Computed values

transition-state theory on PBEsol gives an isolated Sn adatom at a close-packed step edge of Rh(100) (remark: the same calculation in r2SCAN+rVV10 missed its lab check on barriers) a rate per path of descending the step by a hop (25 °C) of 4.8e-07 s⁻¹, a rate per path of descending the step by a hop (100 °C) of 0.0028 s⁻¹, a rate per path of descending the step by a hop (250 °C) of 55 s⁻¹ and a rate per path of descending the step by a hop (400 °C) of 13000 s⁻¹.